Simulation summary

Crystal  Space group  Case  Functional  Remark  Eigenvalue of A(²⁹Si) closest to zero [MHz]  ²⁹Si principal hyperfine coupling constant (intermediate in magnitude) [MHz]  Largest-magnitude principal component of A(²⁹Si) [MHz]
4H-SiC  No. 186  magnesium–magnesium complex (Mg_Si–Mg_Si), 4H polytype, charge +1, spin 5/2, on the hexagonal site of Si and the quasi-cubic site of Si, about Cs symmetry, nucleus: Si with 4 C at 1.84 to 1.88 Å, 3.89 Å from the atom with the most spin, mean of 2 alike  HSE06  the isotropic part lacks core polarization  10.4  10.7  11.1